Computed values

| Crystal | Symmetry | Theory | Result | measured |
|---|---|---|---|---|
| Cs2FeCl4 | I4/mmm | r2SCAN+U+rVV10 shifted to the HSE06 gap | refractive index perpendicular to the c axis at 589 nm 1.75; c-axis refractive index at 589 nm 1.76 | - |
| TiMoSi4 | C2/m | r2SCAN meta-GGA | average volume per atom 13.7 Å3/atom | - |
| ScHfGa4 | Immm | r2SCAN meta-GGA | elastic stiffness C44 84.8 GPa; elastic stiffness C55 56.4 GPa; elastic stiffness C66 85.5 GPa | - |
| CuHg2GaSe4 | I-4 | r2SCAN+rVV10 | modulus of elasticity in shear 19.9 GPa; E 54.0 GPa; Poisson's ratio ν 0.35; mass density 7.07 g/cm3; modulus of hydrostatic compression 61.8 GPa; universal elastic anisotropy index 1.1 | - |
| cubic BaF2 | Fm-3m | r2SCAN meta-GGA | bulk modulus B_0 61 GPa | bulk modulus 58.4 GPa (298 K, adiabatic, from single-crystal elastic constants, ultrasonic) |
| AgGaSnS4 | I-4 | r2SCAN+rVV10 | bulk modulus B_0 38 GPa | - |
| Na2TlYBr6 | R3 | r2SCAN shifted to the HSE06 gap + spin-orbit coupling | optical absorption edge at 1 μm⁻¹ (direct transitions only) 4.54 eV; calculated optical absorption onset relative to E_g 0.06 eV; optical absorption edge at 10 μm⁻¹ (direct transitions only) 4.59 eV; α_direct at λ = 589 nm 0.00 per μm; ideal solar cell efficiency for a 0.5 μm thick absorber with direct absorption only 0.0 % | - |
| MnPdRhS4 | Imma | r2SCAN meta-GGA | EFG V_zz (Mn) -1.12 ×10²¹ V/m²; η_Q(Mn) 0.32; abs(C_Q) for Mn 8.94 MHz; position of the highest-frequency peak in the manganese NQR spectrum 2.63 MHz; EFG V_zz (Rh) -1.94 ×10²¹ V/m²; η_Q(Rh) 0.58 | - |
| RbBa3BiO6 | R-3c | r2SCAN meta-GGA | abs(C_Q) for Ba 95.9 MHz; position of the highest-frequency peak in the barium NQR spectrum 48.2 MHz; EFG V_zz (Bi) 2.43 ×10²¹ V/m²; η_Q(Bi) 0.00; abs(C_Q) for Bi 24.8 MHz; position of the highest-frequency peak in the bismuth NQR spectrum 4.14 MHz | - |
| Ti3Rh2Pd3 | P-62m | r2SCAN meta-GGA | Drude plasma frequency 3.14 eV; square root of the mean-square Fermi velocity 2.52 ×10⁵ m/s; ρ_0λ product 15.1 ×10⁻¹⁶ Ω m²; ħω_p,min 2.27 eV; ω_p,max 4.39 eV; resistivity scaling figure of merit ρλ for the best axis 9.64 ×10⁻¹⁶ Ω m² | - |
| PdPtZnGa | F-43m | r2SCAN meta-GGA | position of the reflectivity dip 390 nm; reflectance at the dip 30 % | - |
| LiTl2V3F12 | R-3m | r2SCAN+U | calculated electronic band gap 1.28 eV | - |
| LaIrZn11 | C2/m | r2SCAN meta-GGA | L* value 81; redness (a*) 1; CIELAB b* -1; C*_ab 1 | - |
| ScTi2Nb | P4/mmm | r2SCAN meta-GGA | EFG V_zz (Sc) -2.05 ×10²¹ V/m²; η_Q(Sc) 0.00; abs(C_Q) for Sc 10.9 MHz; position of the highest-frequency peak in the scandium NQR spectrum 2.33 MHz; EFG V_zz (Ti) 1.35 ×10²¹ V/m²; η_Q(Ti) 0.00 | - |
| ScMnRh2 | P4/mmm | r2SCAN meta-GGA | net magnetic moment μ 1.15 μB per atom | - |
| ordered Hf0.5Ti1.5Zn | P4/mmm | r2SCAN meta-GGA | orbital-resolved DOS at E_F for Hf 5d (eV⁻¹ per Hf atom) 0.40; orbital-resolved DOS at E_F for Ti 3d (eV⁻¹ per Ti atom) 1.26; orbital-resolved DOS at E_F for Zn 3d (eV⁻¹ per Zn atom) 0.013 | - |
| C20H13Br2P | P-1 | r2SCAN+rVV10 | EFG V_zz (P) -12.0 ×10²¹ V/m²; η_Q(P) 0.22 | - |
| Hf6MnAl2 | P-62m | r2SCAN meta-GGA | EFG V_zz (Mn) 8.10 ×10²¹ V/m²; η_Q(Mn) 0.03; abs(C_Q) for Mn 64.6 MHz; position of the highest-frequency peak in the manganese NQR spectrum 19.4 MHz; EFG V_zz (Al) 3.17 ×10²¹ V/m²; η_Q(Al) 0.02 | - |
| LaRh3SiB | Cmcm | r2SCAN meta-GGA | Drude plasma frequency 2.53 eV; square root of the mean-square Fermi velocity 4.12 ×10⁵ m/s; ρ_0λ product 33.3 ×10⁻¹⁶ Ω m²; ħω_p,min 2.00 eV; ω_p,max 2.78 eV; resistivity scaling figure of merit ρλ for the best axis 26.4 ×10⁻¹⁶ Ω m² | - |
| YCu3O2(SeO3)2Cl | Pmmn | r2SCAN meta-GGA | d_NN(Se–O) 1.71 angstrom; d_NN(Cu–O) 1.89 angstrom; d_NN(Y–O) 2.29 angstrom; d_NN(Cu–Cl) 3.01 angstrom | - |
| BaPt2In | P6_3/mmc | r2SCAN meta-GGA | EFG V_zz (Ba) -15.6 ×10²¹ V/m²; η_Q(Ba) 0.00; abs(C_Q) for Ba 89.0 MHz; position of the highest-frequency peak in the barium NQR spectrum 44.5 MHz; EFG V_zz (In) 21.7 ×10²¹ V/m²; η_Q(In) 0.00 | - |
| LaY2Co6 | P6/mmm | r2SCAN meta-GGA | bulk resistivity times mean free path along the axis where the product is largest 91.1 ×10⁻¹⁶ Ω m² | - |
| SnV4O12 | C2 | r2SCAN meta-GGA | electron occupation of the 2p subshell per oxygen atom 4.7; VBM-referenced center of mass of the occupied O 2p partial DOS -2.14 eV | - |
| Cs5SbO4F2 | Amm2 | r2SCAN + spin-orbit coupling | Δ_SO 0.060 eV; hole-band spin splitting 1 meV; coefficient α of the SOC-induced valence-band spin splitting 0.06 eV Å; conduction-band spin splitting Δ_c 0.00 meV | - |